{"compound": "Cs2H2Te", "space_group": "C2/c", "method": "r2SCAN+rVV10", "ΔE(VB1–VB2) [eV]": 0.00}
{"compound": "LiGaSeS", "space_group": "Cc", "method": "r²SCAN", "electron effective mass [m_e]": 0.35}
{"compound": "BaO6SrZr2", "space_group": "P4/mmm", "method": "r²SCAN", "ΔE(VB1–VB2) [eV]": 0.00}
{"compound": "Ba2InSnO6", "space_group": "Fm-3m", "method": "r²SCAN", "bulk elastic modulus [GPa]": 129}
{"compound": "Au2PSr6", "space_group": "Pnnm", "method": "r²SCAN", "DOS(EF) (with SOC) [per eV per atom]": 0.67}
{"compound": "Ga3Mg3Rh2Ru", "space_group": "P-62m", "method": "r²SCAN", "plasma frequency [eV]": 4.53, "square root of the mean-square Fermi velocity [×10⁵ m/s]": 5.74, "interconnect figure of merit ρλ [×10⁻¹⁶ Ω m²]": 14.1, "lowest Drude plasma frequency [eV]": 3.83, "max. plasma freq. [eV]": 4.84, "figure of merit ρλ along the optimal transport axis [×10⁻¹⁶ Ω m²]": 12.5}
{"compound": "CsRbAu2O2", "space_group": "Amm2", "method": "r2SCAN+rVV10", "mean atomic volume [Å^3/atom]": 28.0}
{"compound": "Cr4GeInN2", "space_group": "P-6m2", "method": "r²SCAN", "real part of the dielectric function at 633 nm": 4.8, "imaginary dielectric function ε2(633 nm)": 21}